Calculated properties

Compound	Symmetry	Case	Method	Result
AlN	-	-	PBE0	median of the optical transition energies 11.34 eV
CuPdZn2	P4/mmm, tetragonal	neutral copper-on-zinc antisite (Cu_Zn), cell size N_atoms = 32	rev-vdW-DF2	DOS near E_F (about ±0.4 eV) 0.333 states/eV per atom